First-principles data

At the r²SCAN level, Ge2Se3 (R-3m) shows a width of the hyperbolic range of photon energy of 0.00 eV, a chroma C* of 3, a lightness L* of 71, a redness a* of -1, a yellowness b* of 3 and a least plasma energy over polarisations of 3.55 eV.
At the r2SCAN+rVV10 level, Hg7Se2 (P-4m2) shows a width of the hyperbolic range of photon energy of 0.00 eV, a chroma C* of 2, a lightness L* of 78, a redness a* of 0.00, a yellowness b* of 2 and a least plasma energy over polarisations of 2.50 eV.